Computed values

LDA gives monoclinic TaSn$_3$Se$_8$ (space group C2/m, No. 12) (remark: doubtful) a N(E) within ~0.4 eV of E$_F$ of 0.333 states/eV per atom. PBEsol gives a monoclinic Fe$_2$GaN(100) slab (space group P2$_1$, No. 4) (8.1 Å thick film) a surface energy of 1.15 J m-2.